Computed values

tungstenite (WS$_2$) (space group P6$_3$/mmc), $\mathrm{I_{S}}$ defect | HSE06 (remark: this method missed its lab check on levels) | FWHM at 300 K of the luminescence from hole capture by a centre of charge 0 0.19 eV
gas-phase reaction e + ZrCl$_2$(NH$_2$) → NH$_2$⁺ + ZrCl$_2$ + 2e | r²SCAN-D4//ωB97X-D3(BJ) (remark: not checked against measurements) | reaction threshold energy from thermochemistry at 0 K 15.50 eV
non-crystalline In–Ga–Zn oxide with [In]:[Ga]:[Zn] = 5:1:6, Zn atom (bonded to 4 O; 3.26 Å from the defect) at interstitial H (charge -1; as a hydroxyl; nearest metals In at 2.6 Å, Zn at 2.6 Å, In at 2.7 Å, Zn at 2.7 Å and In at 2.8 Å) | HSE06 on r²SCAN geometries (remark: such values missed their lab check; a learned potential made the glass; the structure isn't a minimum in HSE06; it may ionize in a larger cell; metals trap two of the electrons, and in HSE06 such forms are almost never as stable as charge +1) | ⁶⁷Zn C_Q -22.9 MHz
the reaction CH3N(CH)CH2* → CH3NCH2* + CH* on Al-terminated RuAl(100) | harmonic transition-state theory on optB88-vdW//rev-vdW-DF2 (remark: the same calculation in rev-vdW-DF2 missed its lab check on barriers) | log10(k$_1$/s⁻¹), forward step, T = 200 °C 4.5 | log10(k$_1$/s⁻¹), forward step, T = 300 °C 6.2 | log10(k$_1$/s⁻¹), forward step, T = 400 °C 7.3 | log10 of the backward rate constant in site⁻¹ s⁻¹ at 300 °C and unit coverages 6.8
AlN(10-10), with one NH2 on each top Al and one H on each top N, reaction N-AlMe(OiPr)* + N → N-Al(OiPr)(CH2)* + NH (hydrogen abstraction by a radical; following N-H* + AlMe2(OiPr) → N-AlMe(OiPr)* + CH4; the grafted Al is bonded to one N and one NH2 of the surface), 0.93 nm² cell | r²SCAN+rVV10 | post-reaction HOMO level of the slab relative to E$_{vac}$ (any gaseous by-product removed) -5.21 eV | lowest unoccupied orbital energy of the slab on the vacuum scale after the step, once any gaseous product has left -2.51 eV | outward dipole moment change Δμ per cell after the reaction step, relative to the surface before it, excluding any gas-phase product 0.01 e Å
dissociative electron capture by AlS to give Al + S⁻ in the gas phase | PBE0-D3(BJ)//ωB97X-D3(BJ) (remark: not checked against measurements) | reaction threshold energy from thermochemistry at 0 K 2.12 eV
isolated neutral Mg–S diatomic system, lowest-lying state found, central collision (b = 0), energy in the centre-of-mass frame | scalar-relativistic MP2 (remark: not checked against measurements) | r$_{min}$ at 1000 eV 0.3881 angstrom | r$_{min}$ at 3000 eV 0.2364 angstrom
gallium zinc oxide (amorphous, 2 Ga per 1 Zn), O atom (bonded to 2 Ga and 1 Zn at 1.84 to 1.96 Å), melt-quench model no. 1, without defects | r2SCAN (remark: such values missed their lab check; a learned potential made the glass) | ¹⁷O quadrupolar coupling constant C_Q 6.05 MHz | EFG asymmetry parameter η 0.54
zinc-blende InP (space group F$\bar{4}$3m), $\mathrm{Fe_{In}}$ defect, neutral defect with 5 unpaired electrons, concentration 1 × 10²⁰ cm⁻³, T = 300 K, RTA | PBEsol (partly with r²SCAN force constants) + T-matrix and Boltzmann transport (remark: the same calculation in r2SCAN missed its lab check; leaves out scattering by the defect's spin or reorientation) | phonon frequency at 50% cumulative lattice thermal conductivity 1.2 THz | phonon mean free path at 50% cumulative thermal conductivity 530 nm
Pt monomer on Ni(111) | transition-state theory on r²SCAN+rVV10 with RPBE's prefactor (remark: this method missed its lab check on barriers; only a scale, as the barrier is under 3 kT) | adatom hop rate per path along the easy diffusion direction at 250 °C 1.2e+11 s⁻¹ | adatom hop rate per path along the easy diffusion direction at 400 °C 2e+11 s⁻¹
decomposition of chemisorbed or physisorbed CH$_3$CCHC to surface-bound CH$_2$CCHC and H on Ni/Si-terminated NiSi(111) | RPBE//rev-vdW-DF2 | activation energy from the adsorbed reactant 1.58 eV
Ta monovacancy in a-Ta$_{75}$Si$_{25}$, site-averaged | r2SCAN (remark: not checked against measurements; a learned potential made the glass; sites were chosen for an easy hop of the host's atom) | energy of formation with respect to bulk Ta 2.81 eV
the gas-phase dissociative electron attachment e⁻ + SiH2(OMe2) → SiH(OMe2) + H⁻ | PBE0-D3(BJ)//ωB97X-D3(BJ) (remark: not checked against measurements) | reaction threshold energy from thermochemistry at 0 K 2.57 eV
the reaction CC(C)O* → CCO* + C* on Ru(10-15) | RPBE//rev-vdW-DF2 | activation energy from the adsorbed reactant 0.80 eV
zinc-blende AlSb, $\mathrm{In_{Al}}$ defect, chemical potentials referenced to the elemental phases | r²SCAN+rVV10 with HSE06 band edges (remark: not checked against measurements) | energy of defect formation with the Fermi level at the gap centre 0.13 eV | energetically most favorable charge state, Fermi level halfway between VBM and CBM 0.00 e
boron diffusion from below toward the Pt(111) surface, B coverage 2.1 nm⁻², lowest-energy subsurface site (depth ≤ 2.15 Å) → lowest-energy adsorption site | rev-vdW-DF2 (remark: not checked against measurements) | overall activation energy (no ZPE) 0.53 eV | ΔZPE‡ -0.01 eV | rate prefactor ν at 300 °C 7.1e+12 s⁻¹
diamond-cubic Ge (space group Fd-3m), Ca on Ge's site, charge -2, Ca relaxed off the site, like an interstitial beside a vacancy | r2SCAN | Ca–Ge distance for the 3 nearest Ge atoms among the neighbors of Ca and of its initial site 2.85 angstrom | Ca–Ge bond-stretching force constant k (3 closest Ge among the neighbours of Ca and of its original site) 4.1 eV/Å² | d(Ca–Ge) for the 4th closest Ge atom among the neighbours of Ca and of its initial site 2.91 angstrom | longitudinal spring constant between calcium and its 4th nearest germanium atom among the neighbors of its relaxed and initial positions 3.7 eV/Å²
calcium-doped tetragonal ZrO$_2$ (space group P42/nmc) with Ca on 3.12% of its cation sites and compensating vacancies on 1.56% of its O sites, in-plane lattice fixed to the polar phase's (001) plane at 0% biaxial strain, most stable orientation of this phase, one Zr$_{31}$CaO$_{63}$ special quasirandom structure | r2SCAN (remark: the same calculation in r2SCAN+rVV10 missed its lab check) | relative energy (polar Pca2_1 film = 0) 24.3 meV per formula unit
clean Si(001)-2×1 with a single Ga atom at the nearest non-bonded equivalent surface site, reaction SiH3CH3(g) → SiH2CH3* + H* (dissociative adsorption) at the two atoms of one dimer (bare Si and bare Si), lateral cell area of 2.36 nm² | transition-state theory on HSE06-D3(BJ)//r²SCAN+rVV10 (remark: r2SCAN+rVV10 missed its lab check on barriers) | log10 r (r in s⁻¹ per free site), from the gas phase at 1 Torr and 400 °C 3.8 | log10 r (r in s⁻¹ per free site), from the gas phase at 1 Torr and 600 °C 3.4 | log10 r (r in s⁻¹ per free site), from the gas phase at 1 Torr and 800 °C 3.1 | log10 r (r in s⁻¹ per free site), from the gas phase at 1 Torr and 1000 °C 3.0 | log10 k (s⁻¹) for barrier crossing from the adsorbed state, 400 °C 10.1 | log10 k (s⁻¹) for barrier crossing from the adsorbed state, 600 °C 10.5
baddeleyite (ZrO$_2$), $\mathrm{Ru_{Zr}}$ defect | r2SCAN | Bader charge on Ru for defect charge state q = -2 1.21 e | Bader charge on Ru for defect charge state q = -4 0.49 e
gas-phase ion-pair formation e⁻ + Ir(C5Me5)(C2H4)2 → Ir(C5Me5)(C2H4)⁻ + C2H4⁺ + e⁻ | r²SCAN-D4//ωB97X-D3(BJ) (remark: not checked against measurements) | reaction threshold energy from thermochemistry at 0 K 11.61 eV
ZnO (space group P6$_3$mc), substitutional Al solute on the Zn site at the (0001) growth fault (I1), charge state +1 | PBEsol on r²SCAN geometries (remark: not checked against measurements) | dopant segregation energy at the site closest to the fault plane, taken from the side of the polar fault with the lower dopant energy, negative values meaning segregation is favored 0.026 eV | dopant segregation energy at the most favorable site near the fault, taken from the side of the polar fault with the lower dopant energy, negative values meaning segregation is favored 0.005 eV
perovskite SrTiO3, (110) film at +0.5% biaxial strain, space group Cc, pseudocubic axes a ≤ b, single domain at 0 K and fixed strain | PBEsol (remark: the same calculation in r2SCAN+rVV10 missed its lab check; a very soft mode makes the permittivity uncertain normal to the film; functionals disagree over twofold along one direction; functionals disagree on how polar it is; the cell is polar, so this may be a frozen ferroelectric's response; omits the quantum motion that keeps real SrTiO3 non-polar) | lowest eigenvalue of ε(0) 106 | intermediate principal static relative permittivity 254 | largest eigenvalue of the static dielectric tensor 302
polar orthorhombic (Pca21) ZrO2 with Mg on 3.12% of the cation sites and Ta on 6.25% of the cation sites, stress-free, one quasi-random Zr29Ta2MgO64 cell, single domain, axis 1 the long one and 3 along the polarization as counted from fluorite | r2SCAN (remark: not checked against measurements) | piezoelectric charge constant d33 -2.0 pm/V | piezoelectric charge constant d31 -5.0 pm/V | piezoelectric charge constant d32 -2.8 pm/V | piezoelectric charge constant d15 -4.3 pm/V | piezoelectric charge constant d24 8.7 pm/V | film piezoelectric modulus d33,f under substrate clamping, along c -4.09 pm/V